hybrid DFT (HSE06) gives Ni at the Si position (NiSi) in zinc-blende SiGe (F-43m) (an ordered alloy, charge -2, spin 1, about C3v symmetry, nucleus: Si with 4 Ge at 2.37 to 2.41 Å, 3.84 Å from the atom with the most spin, mean of 3 alike) (remark: the isotropic part lacks core polarization) an isotropic ²⁹Si hyperfine coupling a of -8.48 MHz and an axial ²⁹Si hyperfine coupling b (A∥ = a + 2b) of -1.24 MHz.
HISS gives Hf at the Al position (HfAl) in theta-alumina (on the Al site with 6 O neighbours at a mean 1.93 Å, net spin 0 μB at charge +1 and 1 μB at charge 0) (remark: such values missed their lab check) a vertical emission energy if radiative (electron capture at charge +1) of 0.06 eV, a vertical photoionization energy (electron release from charge 0) of 3.02 eV, a vertical emission energy if radiative (hole capture at charge 0) of 4.81 eV and a vertical photoionization energy (hole release from charge +1) of 7.78 eV.
PBEsol on HSE06 geometries predicts that an Ag interstitial defect (Ag(i)) in wurtzite gallium nitride (charge +2, spin 1/2, about Cs symmetry, nucleus: Ag with 5 N at 2.07 to 2.45 Å and 5 Ga at 2.35 to 2.57 Å, part of the defect, 2.07 Å from the atom with the most spin) has a net spin on the atom (in its Voronoi cell) of 0.116 electrons.
rev-vdW-DF2 predicts that the band of the rock of CH3 bonded to Hf (the higher in wavenumber of 2 such; one mode per cell) at the reacting site after the step O-H* + HfCp2Me2 → O-Hf(C5H5)2Me* + CH4 on α-cristobalite SiO2(101) surface with 4.9 single silanol groups per nm² (1.6 nm² cell) (remark: not checked against measurements; the product may have lower forms) has an infrared intensity (per cell, field normal to the surface) of 0.1 km/mol.
r2SCAN on r2SCAN+rVV10 geometries gives an O atom (in C5H7O2; bonded to C, and to Hf of the surface; one of 2 alike) of reacted acetylacetone (enol) (split into C5H7O2 (on Hf) and H (on O)) on bare a-HfO2 surface (coverage 0.84 per nm²) (remark: one small patch, and a learned potential made the glass; other products may be lower) a Bader charge of O (ground state) of -1.25 e, a Bader charge of O (with the core hole, counting its charge) of -0.74 e, an adsorbate's gain of Bader electrons with the core hole (which overstates the charge transfer) of 0.18 and a range of the initial-state O 1s shifts over the like atoms (highest less lowest) of 0.12 eV.
CCSD(T) with measured sublimation enthalpies predicts that the reaction Ru(dmpd)2(g) + H2(g) → Ru(s) + 2 Hdmpd(g) (Hdmpd: 2,4-dimethyl-1,3-pentadiene, dmpd: 2,4-dimethylpentadienyl) has a reaction enthalpy at 298 K of -0.94 eV.
PBEsol on HSE06 geometries gives an O vacancy (charge +2; 4.8 Å into the amorphous SiO2 from the interface; nearest its centre are O at 2.5 Å, O at 2.6 Å and Si at 2.6 Å) in a stack of amorphous Al2O3 on amorphous SiO2 (remark: atoms' shifts narrowly missed their lab check; one small model of the interface; atoms move off their sites) an initial-state Si 2p binding-energy shift caused by the defect (one atom 3.1 Å from the defect's centre) of 0.98 eV, an initial-state O 1s binding-energy shift caused by the defect (one atom 3.2 Å from the defect's centre) of 1.06 eV, an initial-state O 1s binding-energy shift caused by the defect (one atom 3.6 Å from the defect's centre) of 1.18 eV, an initial-state O 1s binding-energy shift caused by the defect (one atom 3.7 Å from the defect's centre) of 0.90 eV, an initial-state Si 2p binding-energy shift caused by the defect (one atom 3.8 Å from the defect's centre) of 0.85 eV and an initial-state Si 2p binding-energy shift caused by the defect (one atom 3.9 Å from the defect's centre, the 3rd highest in value of 3 sorts there) of 0.90 eV.
rev-vdW-DF2 predicts that the band of the antisymmetric Sn-H stretch of SnH3 bonded to Ge (one mode per cell) at the reacting site after the step SnH4(g) → SnH3* + H* (at neighbouring atoms of two dimers in one row (bare Ge and bare Ge)) on clean Si(001)-(2×1) surface (2.4 nm² cell) (remark: not checked against measurements; the product may have lower forms) has an infrared intensity (per cell, field normal to the surface) of 10 km/mol.